- HgHf (space group P-3m1): r2SCAN meta-GGA net magnetic moment μ 0.00 μB per atom
- Y2MgCu2 (space group P4/mbm), (101) surface: r2SCAN meta-GGA surface energy 1.23 J m-2
- PuCuOS (space group P4/nmm): r²SCAN+rVV10 D$_{calc}$ 9.53 g/cm³, E$_{compound}$ − E$_{competing}$ phases 47 meV/atom, cohesive energy (E$_{coh}$) 5.49 eV/atom
- Ir$_2$Hg$_2$O$_7$ (space group Fd-3m), neutral vacancy on the O sublattice, O-rich growth conditions: r2SCAN meta-GGA ΔE$_f$ 0.94 eV
- Er8WMo7O24 (space group P21/c): r²SCAN+U D$_{calc}$ 8.81 g/cm³, E$_{compound}$ − E$_{competing}$ phases 33 meV/atom
- BeSnAsP (space group Cc): HSE06 hybrid DFT mean atomic volume 20.9 Å^3/atom
- Cd$_2$MgTeSe$_2$ (space group Cmc2$_1$): r²SCAN+rVV10 net magnetic moment μ 0.00 μB per atom
- Cu$_8$Y (space group Immm): r2SCAN meta-GGA D$_{calc}$ 8.16 g/cm³, E$_{compound}$ − E$_{competing}$ phases 9 meV/atom, cohesive energy (E$_{coh}$) 4.04 eV/atom, density of states at the Fermi level 0.42 per eV per atom